{"compound": "S₃SeTa₂Te₄W₂", "space_group": "P3m1", "method": "r²SCAN", "remark": "doubtful: it includes the strain energy of another functional's geometry", "excess enthalpy over a mechanical mixture of P3m1 W₂Ta₂S₃Se₅ and P3m1 W₂Ta₂S₃Te₅ [meV/atom]": 15.51}